Simulation summary

formula	symmetry	system	method	remark	result
adsorbate-free Mo(110)	-	C atom (in CH3; bonded to 3 H, and to 3 Mo of the surface) of the adsorbed product of the step AlMe3 → AlMe2* + Me*, coverage 0.89 per nm²	r²SCAN ΔSCF on r²SCAN+rVV10 geometries	its lab check passed, but had no case like this; the product may have lower forms	Fermi-referenced C 1s XPS binding energy calibrated to a single measured peak 284.25 eV
La3Sn4	Cmcm	r2SCAN structure, axes a < b < c	r²SCAN	-	average carrier speed at the Fermi level 4.20 ×10⁵ m/s
low-density amorphous InGaZnO₄ (5.53 g/cm³)	-	In atom (bonded to 6 O; 3.99 Å from the defect) at an O vacancy holding two H (charge 0; as two H on metals; the missing O was bonded to 1 In and 2 Ga; nearest metals Ga at 1.6 Å, In at 2.2 Å, Ga at 2.5 Å, Zn at 2.9 Å and Ga at 3.6 Å)	r²SCAN	not checked against measurements; a learned potential made the glass; with the core hole its sign may differ	initial-state contribution to the In 1s binding energy shift from the average over In atoms in the defect-free film -0.03 eV; change in the atom's initial-state In 1s binding energy on introducing the defect 0.07 eV
rock-salt NbC	Fm-3m	r2SCAN structure	HSE06	-	specific Sharvin conductance, (001) plane 0.915 ×10¹⁵ S/m²; specific Sharvin conductance, (110) plane 1.05 ×10¹⁵ S/m²; specific Sharvin conductance, (111) plane 1.10 ×10¹⁵ S/m²
reaction B₂Br₄(g) + e⁻ → BBr₂⁺(g) + BBr₂⁻(g) + e⁻	-	parent molecule: diboron tetrabromide	r²SCAN-D4//ωB97X-D3(BJ)	not checked against measurements	0 K thermochemical limit for the reaction 9.83 eV
amorphous mixed oxide of indium, gallium and zinc in the atomic proportions 3:1:2	-	In atom (neighbours O at 2.05, 2.10, 2.11, 2.19 and 2.21 Å; nearest metal Zn at 2.98 Å; 5.01 Å from the defect) at an O vacancy holding one H (charge 0; as H on metal; the missing O was bonded to 3 In and 1 Ga; nearest metals In at 2.0 Å, Ga at 2.1 Å, In at 2.2 Å, In at 2.3 Å and Zn at 3.2 Å)	HSE06 on r²SCAN geometries	not checked against measurements; a learned potential made the glass; it may ionize in a larger cell; this method's Ga and In couplings were 30 to 70% too small in two measured radicals; the isotropic part lacks core polarization; this form is never the stable one in HSE06	A_iso(¹¹⁵In) 59.2 MHz; A_min(¹¹⁵In) (hyperfine principal value of smallest magnitude) 57.1 MHz; A_mid(¹¹⁵In) (hyperfine principal value of intermediate magnitude) 57.4 MHz; A_max(¹¹⁵In) (hyperfine principal value of largest magnitude) 63.0 MHz
an isolated pair of neutral Si and Ti atoms	-	lowest electronic state found, head-on collision, by centre-of-mass energy	scalar-relativistic LDA	not checked against measurements	closest-approach distance at 1000 eV 0.4361 Å; closest-approach distance at 3000 eV 0.2833 Å
clean ruthenium (0001) surface	-	tricarbonyl(trimethylenemethane)ruthenium adsorbed on a full inhibitor layer of pyridine (bound by pyridine → pyridine*; 2.5 per nm²), 1.57 nm² cell	transition-state theory on rev-vdW-DF2//r²SCAN+rVV10	not checked against measurements; with estimated vibrations	log10 of the molecular desorption rate constant in s⁻¹ at 150 °C 12.4
cubic BN	-	Ru_B, charge +1, no free-carrier scattering, 1e20 defects/cm³	HSE06 (partly with r²SCAN force constants) + T-matrix and Boltzmann transport	the same calculation in r2SCAN missed its lab check on dopants that give free carriers; from a small supercell, whose images affect the defect strongly	LTC at 300 K with the defect modelled solely by its mass difference ΔM 355 W/(m K)
ZrO₂ with the monoclinic P21/c structure, La acceptors on 18.8% of the cation sublattice, O-site vacancies (4.69%) providing charge compensation	-	stress-free, one quasi-random Zr26La6O61 cell	r²SCAN	not checked against measurements	ε∞ (mean) 4.68
lone Mo adatom on the Sn-alloyed Co(0001) surface, with Sn in 25% of top-layer sites	-	-	RPBE	the adatom is metastable, as it's lower once it enters or rearranges the surface; the added element's arrangement is assumed	adatom–Co bond length (shortest) at the most stable site 2.32 Å; Δz from the clean surface's topmost atom, at the most stable binding site 0.86 Å; QTAIM (Bader) charge at the minimum-energy site 0.26 e; magnitude of the adatom's Hirshfeld magnetic moment (spin only) at the lowest-energy site 0.26 Bohr magnetons
amorphous ternary oxide containing indium and gallium in a mole ratio of 3 to 1	-	O atom (of a hydroxyl; neighbours In at 2.10 Å (which has 5 O), In at 2.24 Å (6 O); H at 0.982 Å; 0.98 Å from the defect) at interstitial H (charge -1; as a hydroxyl; nearest metals In at 2.5 Å, In at 2.5 Å, In at 2.8 Å, In at 3.0 Å and In at 3.1 Å)	HSE06 on r²SCAN geometries	such values missed their lab check; a learned potential made the glass; it may ionize in a larger cell; metals trap two of the electrons, and in HSE06 such forms are almost never as stable as charge +1; includes a lasting rearrangement of the glass; the sign means little, as η is near 1	¹⁷O quadrupolar coupling constant C_Q -5.82 MHz; electric-field-gradient (EFG) asymmetry η 0.99
initially bare Ag(100), after adsorbing 6.0 Br per nm²	-	removal of one surface atom as Ag(g), 1.33 nm² cell	RPBE//r²SCAN+rVV10	not checked against measurements; an upper bound	energy required for removal at the least strongly held site found, any ligands being taken from the surface 2.15 eV
adsorbate-free Cu₂O(111)	-	ordered monolayer of the thiol C7H8S (R-SH → RS* + H*, R = benzyl, H* on a surface anion)	rev-vdW-DF2	this kind of calculation missed its lab check; a non-stoichiometric surface may be more stable; at one density or more, the molecules pull a cation off the surface, and may etch it; at one density or more, includes a rearrangement of the surface	coverage Γ with the lowest energy per adsorbed molecule (3.23 or 4.84) 3.23 molecules/nm²
gaseous Ga(allyl)2	-	name: bis(allyl)gallium	ωB97M-V without VV10//ωB97X-D3(BJ)	not checked against measurements	orientationally averaged static electronic polarizability 18.2 Å3
B segregated to the Σ11 (113)[11̄0] symmetric tilt GB in face-centred cubic Cu	-	interstitial, 3.14 solute atoms per nm²	r²SCAN	-	shortest B-Cu contact 2.01 Å; Bader charge of the B solute -0.32 e; normal expansion relative to the clean grain boundary 0.08 Å
the gas-phase reaction Bi(OEt)3 + H2O → Bi(OH)(OEt)2 + EtOH	-	-	ωB97M-V//PBE0-D3(BJ)	not checked against measurements; the barrier from the reactants' complex may be much higher	ΔH^‡ at 298 K for one step, referenced to isolated reactants 13.8 kJ/mol; activation Gibbs energy ΔG‡ at 298 K and 1 bar for a single step, with separated reactants as the zero of energy 64 kJ/mol; activation Gibbs energy ΔG‡ at 500 K and 1 bar for a single step, with separated reactants as the zero of energy 98 kJ/mol; activation Gibbs energy ΔG‡ at 700 K and 1 bar for a single step, with separated reactants as the zero of energy 132 kJ/mol
Lu-substituted wurtzite AlN (16.7% cation-site substitution)	-	(0001) film at -3% biaxial strain, one quasi-random Al40Lu8N48 cell	r²SCAN+rVV10	this method missed its lab check	thickness-extensional coupling factor squared, k_t² 3.9 %
hydroxyl-terminated hexagonal La₂O₃(0001) with a surface OH density of 10.0 nm⁻²	-	Hf atom (in C6H16HfN2; bonded to 2 N, and to 3 O of the surface) of the adsorbed product of the step O-H* + O-Hf(NEtMe)3* → (O)2Hf(NEtMe)2* + HNEtMe (earlier: Hf(NEtMe)4 binds at O-H and loses NEtMe as HNEtMe), coverage 0.83 per nm²	HSE06 ΔSCF on r²SCAN+rVV10 geometries	not checked against measurements; one of several forms of this termination; the surface is metastable, as it has a lower form; the product may have lower forms; a little less sure, as it converged slowly; less sure for a transition metal in a compound	Hf 4f7/2 binding energy shift relative to Hf bonded to 4 N in gas-phase Hf(NEtMe)4 -1.68 eV
cubic Y₂O₃	-	N_O–V_O complex, in its lowest form at each charge	DD-r²SCAN	the supercell may bias an open shell's anisotropy; not checked against measurements	minimum dE_f/dε over defect orientations for biaxial tensile strain in the (001) plane, charge state 0 -45 meV/%; maximum dE_f/dε over defect orientations for biaxial tensile strain in the (001) plane, charge state 0 -26 meV/%; strain sensitivity of the defect formation energy under [110] uniaxial tensile stress, signed minimum over orientations (q = 0) -37 meV/%; rate of change of the formation energy with uniaxial-stress tensile strain along [110], q = 0, highest value over orientations 6 meV/%
α-La₃Al₁₁	-	r2SCAN structure, axes a < b < c	PBEsol	-	specific Sharvin conductance, (111) plane 0.304 ×10¹⁵ S/m²
PdAl	P2₁3, no. 198	r2SCAN structure	r²SCAN + Boltzmann transport with a constant mean free path	this method missed its lab check	apparent carrier concentration from the magnitude of the mean Hall coefficient at 295 K 0.872 ×10²² cm⁻³; Hall mobility at 295 K normalized to a 1 nm mean free path 3.90 cm²/Vs
bare W(110)	-	reaction Si2Cl6 → Si2Cl6* (between the inhibitors) at a full inhibitor layer of (dimethylamino)trimethylsilane (bound by SiMe3(NMe2) → SiC5H14N* + ½ H2; 2.0 per nm²), 1.48 nm² cell	rev-vdW-DF2//r²SCAN+rVV10	not checked against measurements; other bonds change too; the inhibitors move aside, over an unknown barrier	energy of the adsorbed products relative to the separated reactants -1.65 eV
formation of the ZrHCl₂⁺/H⁻ ion pair in electron collisions with free ZrH₂Cl₂ molecules	-	-	CCSD(T)//ωB97X-D3(BJ)	not checked against measurements	0 K thermochemical limit for the reaction 9.93 eV
RuAl	Pm3̄m, no. 221	in tension along [110], other stresses relaxed	r²SCAN	not checked against measurements; run without spin, though a magnetic state lies lower at the highest stress; approximate; only a few wavevectors were tested	soft-phonon-limited theoretical strength (true stress) 33.8 GPa; tensile ε_eng at instability onset 16.3 %
saddle point for the gas-phase MoO₂Br₂ + Al(CH₃)₃ → MoO₂(CH₃)Br + Al(CH₃)₂Br ligand-exchange reaction	-	singlet path	ωB97X-D3(BJ)	-	breaking molybdenum–bromine bond distance 2.37 Å; Mayer bond order of the breaking Mo–Br bond 1.11; breaking aluminum–carbon bond distance 2.00 Å; Mayer bond order of the breaking Al–C bond 0.90; distance between the Mo and C atoms of the bond being made 3.12 Å; forming-bond Mo-C Mayer BO 0.18
the reaction SiH2CH3* → SiHCH3* + H* on Si-terminated C49-TiSi2(021) (axes a < c < b)	-	-	RPBE//rev-vdW-DF2	not checked against measurements	reaction energy E_rxn, non-interacting separate adsorbates -0.02 eV
amorphous GeS2	-	reaction Ge-S + HF → Ge-F + H-S of one molecule with one Ge-S bond, at one 2.25 Å bond picked for a low transition state, with the attacked Ge bonded to 4 S, and the leaving S to 2 Ge at an angle of 104° to the bond	PBE0-D3(BJ) on r²SCAN+rVV10 geometries	a learned potential made the glass	theoretical Eg (Γ point, unreacted cell without the molecule) 2.79 eV; theoretical zone-centre energy gap of the cell before the neighbouring molecule reacts 2.23 eV; theoretical HOMO–LUMO gap of the product cell at Γ 3.01 eV
NF3 adsorbed on Si0.5Ge0.5(100)-(2×1), with one H on each dimer atom	-	coverage 0.82 per nm², reacted: split into NF2 (on Ge) and F (on Si), 1 F-N bond opened	HSE06-D3//r²SCAN+rVV10	not checked against measurements; one random arrangement of the alloy; other products may be lower	reaction energy for chemisorption from the gas, with reaction at the surface (negative = exothermic) -2.76 eV
gas-phase electron–IrOF₃ collision process yielding the IrF₃⁺ fragment ion, a neutral O atom and 2 free electrons	-	-	PBE0-D3(BJ)//ωB97X-D3(BJ)	not checked against measurements; includes a large, rough spin-orbit shift; a ground state's spin is unsure	0 K thermochemical limit for the reaction 14.60 eV
polar orthorhombic (Pca21) ZrO₂ with Ta on 3.12% of the cation sites and N on 1.56% of the anion sites	-	stress-free, one quasi-random Zr31TaO63N cell, single domain, axis 1 the long one and 3 along the polarization as counted from fluorite	LDA	not checked against measurements	e33 piezoelectric coefficient -1.71 C/m2; e31 piezoelectric coefficient -1.28 C/m2; e32 piezoelectric coefficient -1.73 C/m2; e15 piezoelectric coefficient -0.21 C/m2; e24 piezoelectric coefficient 0.79 C/m2
corundum (Al₂O₃)	-	V_Al, net spin 2 μB at charge +1 and 3 μB at charge 0, in a metastable form at charge 0	r²SCAN	the spin is unsure; one charge would lose its carrier to a band; this method missed its lab check	(1+/0) level relative to the valence band maximum 0.00 eV; (1+/0) level's depth below the conduction band minimum 7.15 eV